Computed values

[PBEsol] δ′-NbN (space group P63/mmc), +2.4% biaxial strain in the (0001) plane: strain normal to the (0001) plane = -1.288 %
[PBEsol] ZnSiN2 (zinc silicon nitride) (space group No. 156), -2% biaxial strain in the (0001) plane: strain normal to the (0001) plane = 0.922 %
[PBEsol] RbYS2 (space group R-3m), -1% biaxial strain in the (0001) plane: strain normal to the (0001) plane = 0.627 %
[PBEsol] Zn2SSe (space group P3m1), -1% biaxial strain in the (0001) plane: strain normal to the (0001) plane = 0.632 %
[PBEsol] ScInGaN3 (space group No. 156), +1.5% biaxial strain in the (0001) plane (remark: doubtful): strain normal to the (0001) plane = -0.755 %
[PBEsol] NaTlO2 (space group No. 166), -3% biaxial strain in the (0001) plane: strain normal to the (0001) plane = 2.311 %
[PBEsol] 3R-silver indium oxide, +0.5% biaxial strain in the (0001) plane: strain normal to the (0001) plane = -0.282 %
[PBEsol] Ti2CS MAX phase, +2% biaxial strain in the (0001) plane: strain normal to the (0001) plane = -1.154 %
[PBEsol] wurtzite AlN (space group P63mc), -1.5% biaxial strain in the (0001) plane: strain normal to the (0001) plane = 0.872 %
[PBEsol] KYS2 (space group No. 166), -1.5% biaxial strain in the (0001) plane: strain normal to the (0001) plane = 0.999 %
[PBEsol] α-boron, -3% biaxial strain in the (0001) plane: strain normal to the (0001) plane = 0.507 %
[PBEsol] Os (space group P63/mmc), +0.8% biaxial strain in the (0001) plane: strain normal to the (0001) plane = -0.405 %
[PBEsol] rosiaite (lead metaantimonate), +1% biaxial strain in the (0001) plane: strain normal to the (0001) plane = -1.166 %
[PBEsol] ordered In0.5Ga0.5N (space group No. 156), -1.2% biaxial strain in the (0001) plane: strain normal to the (0001) plane = 0.720 %
[PBEsol] delafossite CuGaO2 (space group R-3m), +1.2% biaxial strain in the (0001) plane: strain normal to the (0001) plane = -0.517 %
[PBEsol] ordered In0.5Al0.5P0.5As0.5 (space group No. 156), +1.5% biaxial strain in the (0001) plane: strain normal to the (0001) plane = -0.754 %